## tetragonal Sr2MgIr3Ga4 (P-4m2)
r2SCAN results
density of states at the Fermi level: 0.52 per eV per atom

## A15 Ti3Pd
r2SCAN results
density of states at the Fermi level: 0.86 per eV per atom

## orthorhombic IrGe2 (Pnnm)
r2SCAN results
density of states at the Fermi level: 0.38 per eV per atom

## tetragonal LiNb8O10 (I4_1/amd)
r2SCAN results
density of states at the Fermi level: 0.40 per eV per atom

## TaNi4Pt (F-43m)
r2SCAN results
density of states at the Fermi level: 0.54 per eV per atom

## monoclinic BiCu2Te3 (Cc)
r2SCAN+rVV10 results
density of states at the Fermi level: 0.58 per eV per atom

## tetragonal CaLa2Pd4Ga3 (P-4m2)
r2SCAN results
density of states at the Fermi level: 0.64 per eV per atom

## orthorhombic Hf2GaTe (Cmcm)
r2SCAN+rVV10 results
density of states at the Fermi level: 0.30 per eV per atom

## tetragonal Mg2CuAg (P4/mmm)
r2SCAN results
density of states at the Fermi level: 0.28 per eV per atom

## VCrRhPt (I-4m2)
r2SCAN results
density of states at the Fermi level: 0.77 per eV per atom

## HfAs2 (P4/nmm)
r2SCAN results
density of states at the Fermi level: 0.34 per eV per atom

## MAX-phase Ti2GeC
r2SCAN results
density of states at the Fermi level: 0.39 per eV per atom

## Mg2Co3Cu (R-3m)
r2SCAN results
density of states at the Fermi level: 0.66 per eV per atom

## orthorhombic Hf6MoFe5 (Cmmm)
r2SCAN results
density of states at the Fermi level: 0.60 per eV per atom

## BaMgPd2Zn2 (P-3m1)
r2SCAN results
density of states at the Fermi level: 0.44 per eV per atom

## Ni15CuSb4 (P4/mmm)
r2SCAN results
density of states at the Fermi level: 0.52 per eV per atom

## stannite-type Cu2ZnGeTe4
r2SCAN+rVV10 results
density of states at the Fermi level: 0.036 per eV per atom

## Y2Cu4GaSi3 (P-4m2)
r2SCAN results
density of states at the Fermi level: 0.29 per eV per atom

## monoclinic PdP4 (P2_1/c)
r2SCAN results
density of states at the Fermi level: 0.47 per eV per atom

## monoclinic Sc2Hf4Ga3N3 (C2/c)
r2SCAN results
density of states at the Fermi level: 0.25 per eV per atom

## tetragonal Sc2HfSi2 (P4/mbm)
r2SCAN results
density of states at the Fermi level: 0.87 per eV per atom

## orthorhombic HfMn2Al10 (Cmcm)
r2SCAN results
density of states at the Fermi level: 0.48 per eV per atom

## hexagonal MgAgAu6 (P-6m2)
r2SCAN results
density of states at the Fermi level: 0.32 per eV per atom

## ZrZn16 (Cmcm)
r2SCAN results
density of states at the Fermi level: 0.22 per eV per atom

## monoclinic La4AsPS2 (P2/m)
r2SCAN+rVV10 results
density of states at the Fermi level: 0.36 per eV per atom

## orthorhombic Pd3Ga (Cmcm)
r2SCAN results
density of states at the Fermi level: 0.41 per eV per atom

## orthorhombic V12FeSi3 (Pmmm)
r2SCAN results
density of states at the Fermi level: 0.91 per eV per atom

## orthorhombic Sr3PdAu2 (Cmmm)
r2SCAN results
density of states at the Fermi level: 0.54 per eV per atom

## monoclinic CuAu3Ge (P2_1/m)
r2SCAN results
density of states at the Fermi level: 0.26 per eV per atom

## monoclinic Co4GeN (C2/c)
r2SCAN results
density of states at the Fermi level: 0.49 per eV per atom

## orthorhombic W2IrB2 (Immm)
r2SCAN results
density of states at the Fermi level: 0.36 per eV per atom

## La4Bi2PTe (P2/m)
r2SCAN+rVV10 results
density of states at the Fermi level: 0.31 per eV per atom